formula	space group	case	theory	remark	result
SrGe2O5	#64	temperature: 300	Boltzmann equation in the hybrid HSE06	-	average lattice thermal conductivity at 300 K from the Boltzmann transport equation (HSE06) 2.23 W/m·K; smallest principal value of the HSE06 BTE lattice thermal conductivity tensor at 300 K 1.26 W/m·K; ratio of largest to smallest principal lattice thermal conductivity at 300 K from the phonon Boltzmann equation at the HSE06 level 2.79; average fractional linewidth Γ/ω at T = 300 K from the HSE06 phonon BTE 3.99 %; coherence (tunnelling) conductivity normalised to total κL at 300 K (HSE06 + BTE) 22.44 %
β-hafnium metal	-	(100)-oriented surface	r²SCAN	-	E_surf 1.64 J m⁻²
LiSmTe2	#166	-	the Bethe-Salpeter equation (on r2SCAN's bands)	-	BSE binding energy of the lowest singlet exciton 0.168 eV; polarization-maximized oscillator strength of the lowest bright excitonic transition 0.56 per nm³; total oscillator strength of the lowest bright exciton 0.37 per nm³; offset above S1 of the lowest singlet exciton that is not optically dark 0.000 meV; splitting between the lowest singlet and the lowest bright exciton 0.000 meV
ScPdP	#62	-	r²SCAN	-	mass density 6.40 g/cm3; energy relative to competing phases -58 meV atom⁻¹; atomization energy per atom 5.17 eV/atom; N(EF) 0.03 per eV per atom
La2Y2O	P4/mmm	-	r2SCAN+rVV10	-	V/N 26.5 Å3/atom
La2Fe2Co15	#166	-	r2SCAN+DMFT at 600 K with a fixed double counting	-	relative change in resistivity for a tenfold reduction in the assumed scattering rate 11 %; DMFT power factor in the paramagnetic state at 600 K 0.0 μW/(cm K²); κe(600 K) from paramagnetic DMFT 17.6 W/m·K
yttrium digermanate	#96	-	HSEsol	-	calculated band-gap energy 5.91 eV
Pu2ZnGa3	#194	-	r²SCAN	the magnetic order is undecided	maximum local magnetic moment 5.11 μB; spontaneous magnetization 1.15 T; magnitude of the spin polarization at the Fermi level 40 %; E(lowest non-FM order) − E(FM) 3 meV per magnetic atom